When cleavage on the (110) plane of SrO (Fm-3m) (cut between atomic planes 1.82 Å apart, with Sr and O outermost on both sides) is calculated with DFT-r2SCAN (remark: on a k-mesh that may miss the band edges), the calculated bandgap at a rigid opening displacement of 1.05 Å is 3.22 eV, the calculated bandgap at a rigid opening displacement of 1.4 Å is 2.82 eV, the calculated bandgap at a rigid opening displacement of 1.9 Å is 2.35 eV, the calculated bandgap at a rigid opening displacement of 2.6 Å is 1.93 eV and the calculated bandgap at a rigid opening displacement of 3.6 Å is 1.69 eV.

When aluminium arsenide (AlAs) (F-43m) (tensile axis ∥ [210], all other σ_ij = 0) is calculated with DFT-r2SCAN (remark: on a k-mesh that may miss the band edges), the calculated band gap at 12.5% tensile strain is 0.86 eV, the calculated band gap at 15% tensile strain is 0.67 eV, the calculated band gap at 17.5% tensile strain is 0.50 eV, the calculated band gap at 20% tensile strain is 0.35 eV, the calculated band gap at 22.5% tensile strain is 0.10 eV and the calculated band gap at 25% tensile strain is 0.00 eV.